formula	case	functional	remark	equilibrium charge state over the entire bandgap of amorphous InGaZnO4 [e]
C substituting for O near the a-HfO2/a-InGaZnO4 interface	6.1 Å deep in a-InGaZnO4, measured from interface 1	r²SCAN	one site in one model; shallow levels aren't counted; includes a wider rearrangement of the stack	6
Ge on Ga's site near the interface of amorphous Al2O3 on amorphous InGaZnO4	0.2 Å into the amorphous InGaZnO4 from interface 2, at a site bonded to 5 O	TASK	one site in one model; shallow levels aren't counted	1